## hydroxyl-terminated α-Al2O3(0001) at a bridging OH coverage of 15.3 nm⁻², surface O atom (bonded to 2 Al; accepting an H bond from F, accepting an H bond from O; level with the adsorbate-free surface's top heavy atom) beside reacted atomic F (turned into HF (with H from the slab, with no bond to the surface)), surface coverage 0.73 nm⁻²
r²SCAN+rVV10 results
remark: other products may be lower
shortest bond length O-Al: 1.84 Å
longest bond length O-Al: 1.95 Å
hydrogen-bond length from H to its acceptor (accepted from O): 2.25 Å
hydrogen-bond length from H to its acceptor (accepted from F): 1.54 Å